Within PBE, intermetallic LiPtInGa [F-43m, #216] is found to have a lowest q = 0 optical phonon frequency ν_opt (minus sign if imaginary) of 104.3 cm-1. Pb3Sn3C4Ge2 [P3m1, #156] was studied in LDA, where its mean atomic volume equals 21 A^3/atom. copper aluminum chloride (CuAlCl4) [P2/m, #10] (-1.2% uniaxial deformation along [100]) was studied in LDA (remark: doubtful), where its direction-averaged hole mass mh (harmonic mean) equals 4.221 m_0. Within PBE, lanthanum yttrium nitride (LaY4N5) [R-3m, #166] ((0001)-plane biaxial strain: -1%) is found to have a mean atomic volume of 15 A^3/atom. Within PBEsol, a 2D form of ordered Hf0.5Zr0.5S2 (uniaxial ε = +0.8% along the shortest lattice translation) is found to have a conduction band minimum below the vacuum level of 5.3 eV. In3B5N8 [P3m1, #156] was studied in PET-OMat-S (machine-learned potential) (remark: doubtful: it includes the strain energy of another functional's geometry), where its formation energy equals 0.2 eV/atom. Within LAK, intermetallic Rh2Al5 [P6_3/mmc, #194] is found to have a density of states N(E) averaged over approximately EF ± 0.4 eV of 0.149 states/eV per atom. Within TPSS, intermetallic Ni3Cu3Sn2 [Pmm2, #25] ((001)-plane biaxial strain: -0.5%) is found to have a density of states N(E) averaged over approximately EF ± 0.2 eV of 0.534 states/eV per atom. Within LDA, intermetallic MnCuCd2 [P4/mmm, #123] ((001)-plane biaxial strain: +2.4%) is found to have a magnetic moment per atom of 1.0 μB/atom. löllingite-type RuAs2 was studied in PBEsol, where its calculated lowest direct band-gap energy E_dir equals 0.796 eV. Within r2SCAN, calcium zinc oxide (CaZnO2) [P-6m2, #187] is found to have a calculated energy band gap of 1.3 eV. Within PET-OMAD-S+D3(BJ) (machine-learned potential), Ga2TeSe [P-6m2] is found to have a C44 of 13.30 GPa and a VRH Poisson's ratio of 0.261.